Simulation summary

HISS gives a Ga dangling bond (backed by two As and one O) with added OH near the interface of Al2O3 on cation-terminated In0.5Ga0.5As(001) (site in In0.5Ga0.5As, distance to interface 2 = 0.3 Å, lower (001) face terminated by cations, next to Al2O3) (remark: one site in one model; shallow levels aren't counted; a lower structure may be missing; the passivant also bonds to other atoms) a lowest-energy charge state over the entire In0.5Ga0.5As bandgap of 0.00 e.